TlBaScBr₆ (space group Pc) | r2SCAN+rVV10 | computed minimum direct band gap 3.27 eV
MgCrN₂ (space group R-3m) | r²SCAN | shear modulus G 137.3 GPa | Young's modulus E 339 GPa